Calculated properties

Calculations on W3Mo (P2/m) with r2SCAN meta-GGA yield a Re(ε) at 633 nm of 5.6 and an imaginary relative permittivity (2nk) at 633 nm of 28. With r2SCAN meta-GGA, we obtain for Zr2CuGa3 (Cm) a Re(ε) at 633 nm of 6.0 and an imaginary relative permittivity (2nk) at 633 nm of 19.